Compound, Space group, Case, Functional, Remark, Result
anatase TiO2 with 1 Al for Ti and 1 Cl for O in 16 formula units, -, "lowest arrangement found, stress-free, space group P1, the ideal anatase cell's axes a ≤ b", PBEsol, not checked against measurements; includes local shifts around the defects, mean Ti polar displacement along the a axis 0.028 Å; b component of the average Ti polar displacement 0.007 Å; avg. Ti polar shift ∥ c 0.023 Å
amorphous In-Ga-Zn oxide (In:Ga:Zn = 2:2:1), -, "In atom (bonded to 6 O at 2.13 to 2.59 Å), defect-free, quenched sample 8", r2SCAN, "such values missed their lab check, which had only other elements; a learned potential made the glass", C_Q (e²qQ/h) of ¹¹⁵In 171 MHz; quadrupole asymmetry parameter η 0.15
"amorphous mixed oxide of indium, gallium and zinc in the atomic proportions 1:3:6", -, "Ga atom (bonded to 4 O; to 5 O without the defect; 3.58 Å from the defect) at interstitial H (charge -1; as a hydroxyl; nearest metals Zn at 2.4 Å, Zn at 2.5 Å, Ga at 2.8 Å, Ga at 2.9 Å and Zn at 2.9 Å)", r2SCAN, "such values missed their lab check; a learned potential made the glass; it may ionize in a larger cell; metals trap two of the electrons, and in HSE06 such forms are almost never as stable as charge +1; the sign means little, as η is near 1", C_Q (e²qQ/h) of ⁷¹Ga 24.3 MHz; quadrupole asymmetry parameter η 0.93
cyclo[CH₂CH₂CH₂CH₂CH]* on Ir(111), -, -, optB88-vdW//rev-vdW-DF2, the same calculation in rev-vdW-DF2 missed its lab check, formation energy relative to CH₄(g) and H₂(g) 3.18 eV
single gas-phase pair of neutral Ar and Ga atoms, -, "lowest electronic state found, relative to the separated-atom limit", scalar-relativistic PBE0, not checked against measurements, pair potential V(r) at r = 0.2 Å 10434.7 eV; pair potential V(r) at r = 0.25 Å 6419.0 eV; pair potential V(r) at r = 0.3 Å 4136.2 eV; pair potential V(r) at r = 0.35 Å 2801.8 eV; pair potential V(r) at r = 0.4 Å 1987.9 eV; pair potential V(r) at r = 0.45 Å 1462.0 eV
cyclo[CH(SiI₂)CHCHCHCH](a) → Cp(a) + SiI₂(a) step on a CoSi(100) slab with mixed Co–Si termination, -, -, harmonic transition-state theory on optB88-vdW//rev-vdW-DF2, "the same calculation in rev-vdW-DF2 missed its lab check on barriers; a bond is so stretched that an adsorbate may be little more than its pieces; the barrier may be far too high, as the path may not begin at the reactant's lowest pose", lg(k_fwd/s⁻¹) at 200 °C 5.2; lg(k_fwd/s⁻¹) at 300 °C 6.7; lg(k_fwd/s⁻¹) at 400 °C 7.8
a-MoO₃ with 4.1 OH/nm² (Mo native oxide model), -, "bis(acetylacetonato)dioxomolybdenum adsorbed, 1.46 nm² surface unit cell, gas-phase pressure of 10 Pa", transition-state theory on optB88-vdW//r2SCAN+rVV10, not checked against measurements; one patch of a glass that a learned potential made, "log10 of the equilibrium site occupancy (fraction of sites) by the intact molecule at 250 °C, neglecting reactions 0.0"
"indium zinc oxide (amorphous, 5 In per 1 Zn)", -, "In atom (bonded to 5 O; to 6 O without the defect; 2.71 Å from the defect) at an O vacancy holding one H (charge -1; as H on metal; the missing O was bonded to 3 In; nearest metals In at 1.9 Å, In at 2.0 Å, In at 2.4 Å, In at 2.7 Å and Zn at 4.0 Å)", HSE06 on r2SCAN geometries, "such values missed their lab check, which had only other elements; a learned potential made the glass; the structure isn't a minimum in HSE06; it may ionize in a larger cell; metals trap two of the electrons, and in HSE06 such forms are almost never as stable as charge +1", C_Q (e²qQ/h) of ¹¹⁵In 247 MHz
rhodium aluminide (RhAl), Pm3̄m, "B bound to the Al vacancy, 4 Rh and 1 Al around B, counting Al vacancy formation relative to pure Al, B chemical potential set by its α-rhombohedral phase", PBEsol on rescaled r2SCAN geometries, not checked against measurements, energy of solution ΔE_sol (ZPE not included) 3.01 eV
atomic H on the Pt(111) surface, -, "the most weakly bound atom of an adsorbed layer of 14.8 H atoms/nm² (7 per cell), with the others left on the surface, most stable site", rev-vdW-DF2, -, maximal host-lattice displacement u_max produced jointly by all H atoms in the cell 0.09 Å; substrate deformation energy per supercell caused by all its H atoms 0.08 eV
layered Ruddlesden-Popper perovskite Sr₃Ti₂O₇, -, "(001) film clamped to the lattice of SrRuO3, space group I4/mmm, the ideal Ruddlesden-Popper cell's axes a ≤ b, single domain at 0 K and fixed strain", PBEsol, the same calculation in r2SCAN+rVV10 missed its lab check, minimum principal static relative permittivity 28.5; second-largest principal static dielectric constant 305; static relative permittivity εr (maximum principal value) 327
gas-phase reaction CoCl2(SMe2) → CoCl2 + Me2S, -, -, ωB97M-V//PBE0-D3(BJ), this method missed its lab check, enthalpy of bond dissociation at 298 K 87.6 kJ/mol; ΔGr at 298 K and 1 bar 50 kJ/mol; ΔGr at 500 K and 1 bar 24 kJ/mol; ΔGr at 700 K and 1 bar -3 kJ/mol